Computed values

Pt<sub>3</sub>Te<sub>8</sub> (space group R-3)
functional: r2SCAN
net magnetization: 0.00 μB/atom

K<sub>2</sub>(H<sub>3</sub>PO<sub>4</sub>)(SeO<sub>4</sub>) (space group Pc)
functional: HSE06
net magnetization: 0.00 μB/atom

AlTi<sub>2</sub>O<sub>4</sub> (space group Fd-3m)
functional: r2SCAN+U
net magnetization: 0.00 μB/atom

La<sub>5</sub>CuBi<sub>3</sub> (space group P6<sub>3</sub>/mcm)
functional: PBEsol
net magnetization: 0.00 μB/atom

Sc<sub>7</sub>In<sub>8</sub>VSe<sub>16</sub> (space group C2/m)
functional: HSEsol
net magnetization: 0.08 μB/atom

BaMn(PO<sub>4</sub>)F<sub>2</sub> (space group P2<sub>1</sub>/c)
functional: r2SCAN+U
net magnetization: 0.00 μB/atom

Pd<sub>13</sub>Al<sub>2</sub> (space group C2/m)
functional: PBEsol
net magnetization: 0.00 μB/atom

Os<sub>5</sub>Pt (space group Cmmm)
functional: r2SCAN
net magnetization: 0.00 μB/atom

AuBi<sub>2</sub> (space group Pa-3)
functional: r2SCAN
net magnetization: 0.00 μB/atom

Nb<sub>5</sub>W<sub>2</sub> (space group I4/mmm)
functional: r2SCAN
net magnetization: 0.00 μB/atom

minium (Pb<sub>3</sub>O<sub>4</sub>)
functional: r2SCAN+rVV10
net magnetization: 0.00 μB/atom

LaInS<sub>3</sub> (space group Pnma)
functional: r2SCAN
net magnetization: 0.00 μB/atom

PbMgO<sub>3</sub> (space group R-3)
functional: HSE06
net magnetization: 0.00 μB/atom

BaSb2O(BO3)2 (space group P63/m)
functional: r2SCAN+rVV10
net magnetization: 0.00 μB/atom

ZrFe6Ga6 (space group Immm)
functional: r2SCAN
net magnetization: 1.07 μB/atom

Li2ReBr6 (space group P-31m)
functional: r2SCAN+rVV10
net magnetization: 0.00 μB/atom

Ba<sub>24</sub>Bi<sub>15</sub>O<sub>60</sub>(PO<sub>4</sub>) (space group R3m)
functional: r2SCAN
net magnetization: 0.00 μB/atom

V<sub>6</sub>MnGa (space group R-3m)
functional: r2SCAN
net magnetization: 0.00 μB/atom

Mg<sub>16</sub>Hf<sub>7</sub>NbO<sub>32</sub> (space group C2/m)
functional: r2SCAN
remark: the magnetic order is undecided
net magnetization: 0.02 μB/atom

TbNiGa<sub>4</sub> (space group Cmcm)
functional: r2SCAN
remark: 4f moments left out
net magnetization: 0.00 μB/atom

MnNi<sub>7</sub> (space group Fm-3m)
functional: r2SCAN+rVV10
net magnetization: 1.07 μB/atom

Sc5O2 (space group C2/c)
functional: r2SCAN
net magnetization: 0.00 μB/atom

CuNiPdO<sub>4</sub> (space group P4<sub>1</sub>22)
functional: r2SCAN
net magnetization: 0.14 μB/atom

Li<sub>3</sub>TeSe<sub>3</sub>Cl (space group R3m)
functional: r2SCAN+rVV10
net magnetization: 0.00 μB/atom

NaTmTi<sub>2</sub>O<sub>6</sub> (space group Pmn2<sub>1</sub>)
functional: HSE06+D3
remark: 4f moments left out
net magnetization: 0.00 μB/atom

WNi6Al (space group P4/mmm)
functional: r2SCAN
net magnetization: 0.00 μB/atom

MgCdSeS (space group P3m1)
functional: r2SCAN
net magnetization: 0.00 μB/atom

LiBC (space group P6<sub>3</sub>/mmc)
functional: HSE06+D3
net magnetization: 0.00 μB/atom

HgSnS<sub>3</sub> (space group Cc)
functional: r2SCAN
net magnetization: 0.00 μB/atom

HfZn<sub>2</sub>Al (space group P4/mmm)
functional: r2SCAN
net magnetization: 0.00 μB/atom

Mg<sub>15</sub>PdSi<sub>8</sub>O<sub>32</sub> (space group R-3m)
functional: r2SCAN0
remark: the magnetic order is undecided
net magnetization: 0.04 μB/atom

Mg<sub>3</sub>HgTe<sub>4</sub> (space group P-43m)
functional: r2SCANh
net magnetization: 0.00 μB/atom